We ran DFT (r2SCAN) on L12 U3Si and found that its elastic constant (C11) is 185 GPa, its elastic constant (C12) is 118 GPa and its elastic constant (C44) is 137 GPa.
We ran DFT (r2SCAN) on Mn3FeCo4 (P4/mmm) and found that its elastic constant (C11) is 329 GPa, its elastic constant (C12) is 145 GPa, its elastic constant (C13) is 143 GPa, its elastic constant (C33) is 321 GPa, its elastic constant (C44) is 141 GPa and its elastic constant (C66) is 136 GPa.
When ordered Y3PSe0.5S1.5 (C2/m) is calculated with DFT (r2SCAN), the elastic constant (C11) is 205 GPa, the elastic constant (C12) is 31.2 GPa, the elastic constant (C13) is 35.2 GPa, the elastic constant (C22) is 166 GPa, the elastic constant (C23) is 77.8 GPa and the elastic constant (C33) is 157 GPa.
We ran DFT (r2SCAN) on Mg8In2Sn (C2/m) and found that its elastic constant (C44) is 19.9 GPa, its elastic constant (C55) is 16.0 GPa, its elastic constant (C66) is 22.2 GPa, its elastic constant (C15) is 1.7 GPa, its elastic constant (C25) is 2.3 GPa and its elastic constant (C35) is -0.8 GPa.
When Y4SnSbSe2 (P2/m) is calculated with r2SCAN+rVV10, the elastic constant (C46) is 19.6 GPa.
We ran r2SCAN+rVV10 on Sn3Te2S2 (C2/m) and found that its elastic constant (C46) is 3.1 GPa.
When C16H23N3O6 (P1) is calculated with r2SCAN+rVV10, the elastic constant (C24) is -1.1 GPa, the elastic constant (C25) is 0.8 GPa, the elastic constant (C26) is -0.3 GPa, the elastic constant (C34) is -0.8 GPa, the elastic constant (C35) is 3.7 GPa and the elastic constant (C36) is 1.0 GPa.
We ran DFT (r2SCAN) on CaAu2GaAl (P4/nmm) and found that its elastic constant (C11) is 122 GPa, its elastic constant (C12) is 51.2 GPa, its elastic constant (C13) is 76.2 GPa, its elastic constant (C33) is 124 GPa, its elastic constant (C44) is 25.1 GPa and its elastic constant (C66) is 19.8 GPa.